Calculated properties

CsRbLi₂I₄ (space group Imm2, #44), under biaxial strain of +2% in the (100) plane
functional: r²SCAN
longest Cs–neighbour distance in the first coordination sphere: 4.863 angstrom
(100) out-of-plane strain: -1.397 %

Cs₂CdS₂ (space group Ibam, #72), under biaxial strain of -0.8% in the (010) plane
functional: r²SCAN
longest Cs–neighbour distance in the first coordination sphere: 4.130 angstrom
(010) out-of-plane strain: 0.616 %

Cs₂TlCl₃ (space group Immm, #71), under biaxial strain of -0.75% in the (001) plane
functional: HSE06
longest Cs–neighbour distance in the first coordination sphere: 3.550 angstrom
(001) out-of-plane strain: 0.679 %

Cs₃H₂F (space group Immm, #71), under biaxial strain of +1.5% in the (001) plane
functional: r²SCAN
longest Cs–neighbour distance in the first coordination sphere: 3.203 angstrom
(001) out-of-plane strain: -1.017 %

Cs₂SnBrCl₃I₂ (space group Fmm2, #42), under biaxial strain of +1% in the (100) plane
functional: r²SCAN
longest Cs–neighbour distance in the first coordination sphere: 4.067 angstrom
(100) out-of-plane strain: -1.315 %

CsKSb2SSe3 (space group P1), -2.25% biaxial strain in the (001) plane
functional: r²SCAN
longest Cs–neighbour distance in the first coordination sphere: 3.740 angstrom
(001) out-of-plane strain: 1.063 %

Cs₂Sn₂Cl₅I (space group Amm2, #38), under biaxial strain of -1% in the (001) plane
functional: HSE06
longest Cs–neighbour distance in the first coordination sphere: 3.932 angstrom
(001) out-of-plane strain: 0.564 %